First-principles data

conversion of Al(N(CH3)2)F2(ad) to Al(N(CH3)2)F(ad) + F(ad) on the mixed Al/Rh termination of RhAl(110)
functional: RPBE//rev-vdW-DF2
remark: this method puts whole depositions too far uphill
ΔE_r (each adsorbed species calculated separately): 0.50 eV

Mo(110) (clean surface), reaction C4H7O* → C3H7* + CO* at a full inhibitor layer of butanoic acid (bound by nPrCOOH → C4H7O* + O* + ½ H2; 3.9 per nm²), surface cell area 1.54 nm²
functional: r2SCAN+rVV10
remark: this method missed its lab check on layers' densities and losses; the products may lie far above their lowest places
E_rxn, adsorbed final state: 1.34 eV

Ir(CH2CHCH2)3* dissociation to Ir(CH2CHCH2)2(CH2CHCH)* + H* at the (111) surface of iridium
functional: optB88-vdW//rev-vdW-DF2
remark: this method puts whole depositions too far uphill
ΔE_r (each adsorbed species calculated separately): -2.57 eV

Si(111), with one H on each top Si atom, etch step (*Si)SiF3 + HF(g) + H2O(g) → *SiH + H2O(g) + SiF4(g) (HF breaking the last Si-Si back bond, with H2O as the proton's relay; once the site has reacted with 2 HF), 1.15 nm² cell
functional: HSE06-D3(BJ)//r2SCAN+rVV10 with a ωB97M-V cluster correction
remark: not checked against measurements; the product probably lies well above its usual form
ΔE (separated reactants → separated products): -0.96 eV

step HF* + O* → OH* + F* on the (111) facet of Cu
functional: rev-vdW-DF2
remark: not checked against measurements
ΔE_r (each adsorbed species calculated separately): -0.80 eV

the reaction Al(CH3CH(CH2)CH3)2(Cp)* → Al(CH3CH(CH2)CH3)2* + (Cp)* on Al-terminated γ-TiAl(110)
functional: optB88-vdW//rev-vdW-DF2
remark: this method puts whole depositions too far uphill
ΔE_r (each adsorbed species calculated separately): -0.67 eV

dissociation of adsorbed COH into CO* and H* on Si-terminated CoSi2(111)
functional: optB88-vdW//rev-vdW-DF2
remark: not checked against measurements
ΔE_r (each adsorbed species calculated separately): -1.37 eV

the reaction SiICH2CHCH2* → CH2CHCH2* + SiI* on Si-terminated PtSi(011) (axes b < a < c)
functional: r2SCAN+rVV10//rev-vdW-DF2
remark: not checked against measurements
ΔE_r (each adsorbed species calculated separately): 0.25 eV

bare TiN(100) surface, reaction Zr(NMe2)4 → Zr(NMe2)3* + NMe2* (Zr(NMe2)4 = tetrakis(dimethylamido)zirconium), surface cell area 1.16 nm²
functional: RPBE//r2SCAN+rVV10
remark: not checked against measurements
E(adsorbed products) − E(separated reactants): 1.13 eV

amorphous HfAl2O5, reaction Al-O + HF → Al-F + H-O of one molecule with one Al-O bond, mean over 3 typical bonds
functional: rev-vdW-DF2 on r2SCAN+rVV10 geometries
remark: the same calculation in r2SCAN+rVV10 missed its lab check on reaction energies; a learned potential made the glass; the search is unsure in glasses with a metal; many such bonds gave no path; at some sites the attacked bond doesn't fully break
reaction energy relative to the gas-phase molecule and the pristine glass (negative = exothermic): -0.02 eV

surface reaction CH2CO(ads) + O(ads) → CHCO(ads) + OH(ads) on Pt(111)
functional: rev-vdW-DF2
remark: not checked against measurements
ΔE_r (each adsorbed species calculated separately): -0.03 eV

H2O(ad) + O(ad) → 2 OH(ad) on NiSi2(111) (Si termination)
functional: rev-vdW-DF2
remark: not checked against measurements
ΔE_r (each adsorbed species calculated separately): -1.94 eV